crystal; system; functional; remark; result
single Nb_Si substitution 5.4 Å below the Si-terminated (021) surface of C49-TiSi2; a < c < b setting; BEEF-vdW on rescaled rev-vdW-DF2 geometries; "the same calculation in rev-vdW-DF2 missed its lab check on pure metals; the real surface would probably be partly covered by its own adatoms"; substitution energy (Nb taken from solid Nb, Si returned to solid Si) 1.24 eV
Si–O bond cleavage in SiF3-OSiH3 (a cluster model of SiO2) by F⁻ in aqueous solution; 1 further explicit water, etchant at 1 mol/L, associative path; ωB97M-V/C-PCM//B3LYP-D4; "this method missed its lab check; with so few waters the barrier may be far off"; "Gibbs energy barrier at 25 °C (largest rise from the reactants or any minimum reached first, even off the path) 73.5 kJ/mol; log10 of the Eyring rate per bond in s⁻¹ (25 °C, 1 mol/L of etchant) -0.1"